[DD-PBE0 on HSE06 geometries] wurtzite GaN in P63mc, Fe on Ga's site next to a vacancy of N, charge 0, spin 2, about Cs symmetry: total net spin on iron atoms = 3.63 electrons, total net spin on gallium atoms = 0.07 electrons, total net spin on nitrogen atoms = 0.29 electrons
[r²SCAN+rVV10//rev-vdW-DF2] splitting of chemisorbed Al(CH3)ClF into adsorbed Al(CH3)F and a chlorine adatom on Al-terminated Al3Ti(110) (remark: this method puts whole depositions too far uphill): surface reaction energy ΔE, each adsorbate in its own cell = 0.26 eV
[HSE] tetragonal (P42/nmc) HfO2 with La on 3.12% of the cation sites, Gd on 3.12% of the cation sites and compensating vacancies on 1.56% of the O sites, stress-free, one quasi-random Hf30LaGdO63 cell (remark: the same calculation in r2SCAN+rVV10 missed its lab check; the tetragonal cell is distorted, and is tetragonal only on average): mean static dielectric constant at fixed strain = 30.0, lowest principal clamped static permittivity ε^S = 21.3, second-largest principal static permittivity at constant strain = 30.2, maximum principal value of the clamped static dielectric tensor (constant strain) = 38.3
[ωB97M-V with measured sublimation enthalpies and rev-vdW-DF2's formation energy of the solid] reaction MoOCl4(g) + 5/3 Si3H8(g) → MoSi2(s) + 2 SiCl2(g) + SiO(g) + 20/3 H2(g) (remark: this method missed its lab check): 298 K reaction enthalpy = -2.54 eV
[r²SCAN+rVV10 on rescaled rev-vdW-DF2 geometries] tungsten incorporated at one aluminum lattice site in the surface plane of Al-terminated gamma-phase TiAl(110), indexed on the four-atom unit cell (remark: the same calculation in rev-vdW-DF2 missed its lab check on pure metals; the slab may have a lower magnetic state): substitution energy of W for Al relative to bulk W and bulk Al = 2.23 eV, energy of the impurity at this site relative to the same kind of site 5.5 Å deep (negative means more stable here) = 1.13 eV
[ωB97X-D3(BJ)] gaseous CClBr⁻, doublet, anion of: bromochloromethylene: zero-point energy = 0.075 eV
[r²SCAN+rVV10] amorphous-phase Si3N4, one He atom, transition state at a single cell's bottleneck: centre to nearest atom of the empty glass 1.75 Å, ring composition 4 Si and 4 N, shortest guest–glass separation He···N 1.98 Å (remark: a learned potential made the glass): maximum guest harmonic frequency in the frozen-host approximation = 1020 1/cm, 2nd highest harmonic frequency from the guest-only partial Hessian = 670 1/cm
[PBE0-D3(BJ)] the gas-phase reaction In(iPr-amd)3 + H2O → In(OH)(iPr-amd)2 + HiPr-amd, iPr-amd: N,N'-diisopropylacetamidinato (remark: not checked against measurements): enthalpy of reaction at 298 K = 45.1 kJ mol⁻¹, entropy change of the reaction at 298 K and 1 bar = 85 J/(mol K)